Q: What does LC-ωPBE-D3(BJ)/SMD//B3LYP-D4 give for Si-O bond breaking in Si(CH2CH2CF3)(CH3)2-OSiH3 by water attack in aqueous solution, as a cluster model of a silylated oxide or low-k film (model with 3 extra explicit waters, reacting associatively in pure water) (remark: this method missed its lab check)?
A: The Gibbs free energy of the reactant complex relative to the separated reactants at 25 °C is 25.0 kJ/mol, the first transition-state free energy referenced to the reactants at infinite separation (silicon–oxygen bond formation, 25 °C) is 151.9 kJ/mol, the Gibbs free energy change for forming the intermediate adduct from the separated reactants at 25 °C is 142.7 kJ/mol, the relative Gibbs energy of TS2 (Si-O cleavage and H transfer, 25 °C, separated reactants = 0) is 149.3 kJ/mol and the ΔG of the product complex vs. separated reactants (25 °C) is 32.2 kJ/mol.